Calculated properties

crystal	symmetry	theory	result
NiB4O7	Cmcm	r2SCAN+U	n(Ni 3d) per atom summed over filled states 8.2; barycentre of the filled part of the Ni 3d band referenced to the valence band edge Ev -2.58 eV; n(B 2p) per atom summed over filled states 1.1; barycentre of the filled part of the B 2p band referenced to the valence band edge Ev -6.39 eV; n(O 2p) per atom summed over filled states 4.9; barycentre of the filled part of the O 2p band referenced to the valence band edge Ev -4.12 eV
K₃FeS₃O₁₂	R3̄	r2SCAN+U	n(O 2p) per atom summed over filled states 4.9; barycentre of the filled part of the O 2p band referenced to the valence band edge Ev -2.74 eV
Nb-Pd-Cu compound NbPd₉Cu₂	P4/mmm	r2SCAN	n(Nb 4d) per atom summed over filled states 3.9; occupied Nb 4d band center relative to the Fermi level -3.40 eV; n(Pd 4d) per atom summed over filled states 9.3; occupied Pd 4d band center relative to the Fermi level -2.88 eV; n(Cu 3d) per atom summed over filled states 9.8; occupied Cu 3d band center relative to the Fermi level -2.09 eV
titanium aluminum antimonide (Ti₈AlSb₂)	C2/m	r2SCAN	n(Ti 3d) per atom summed over filled states 3.0; occupied Ti 3d band center relative to the Fermi level -1.33 eV; n(Al 3p) per atom summed over filled states 2.7; occupied Al 3p band center relative to the Fermi level -2.40 eV; n(Sb 5s) per atom summed over filled states 1.6; occupied Sb 5s band center relative to the Fermi level -10.37 eV
PdCuAg2	Pmma	r2SCAN	n(Pd 4d) per atom summed over filled states 9.5; occupied Pd 4d band center relative to the Fermi level -2.42 eV; n(Cu 3d) per atom summed over filled states 9.8; occupied Cu 3d band center relative to the Fermi level -2.20 eV; n(Ag 4d) per atom summed over filled states 9.9; occupied Ag 4d band center relative to the Fermi level -4.72 eV
Sc-Ag-In compound Sc₆Ag₅In	Cmmm	r2SCAN	n(In 5p) per atom summed over filled states 3.1; occupied In 5p band center relative to the Fermi level -2.22 eV
Sc-Pd-In compound ScPd₉In₂	P4/mmm	r2SCAN	n(Sc 3d) per atom summed over filled states 1.7; occupied Sc 3d band center relative to the Fermi level -2.45 eV; n(Pd 4d) per atom summed over filled states 9.3; occupied Pd 4d band center relative to the Fermi level -2.54 eV; n(In 5s) per atom summed over filled states 1.1; occupied In 5s band center relative to the Fermi level -5.76 eV
Pt₂Sc₂SbAs	Pm	r2SCAN	n(Sc 3d) per atom summed over filled states 1.8; barycentre of the filled part of the Sc 3d band referenced to the valence band edge Ev -2.81 eV; n(Pt 5d) per atom summed over filled states 9.0; barycentre of the filled part of the Pt 5d band referenced to the valence band edge Ev -4.22 eV; n(Sb 5s) per atom summed over filled states 1.6; barycentre of the filled part of the Sb 5s band referenced to the valence band edge Ev -10.47 eV